We ran r²SCAN on CoRh$_{2}$Pt$_{9}$ in P4/mmm and found that its states at Fermi level with spin-orbit coupling is 1.27 per eV per atom and its cohesive energy with spin-orbit coupling is 5.18 eV/atom.

We ran r²SCAN on NiAs-type platinum monobismuthide in P6$_{3}$/mmc and found that its states at Fermi level with spin-orbit coupling is 0.47 per eV per atom.